Computed values

* tetragonal Br2CeCs2S2 in #139: r2SCAN+rVV10 energy separation between the two highest valence bands 1.17 eV
* monoclinic CeCs2La2Se6 in #12: r2SCAN+rVV10 energy separation between the two highest valence bands 0.00 eV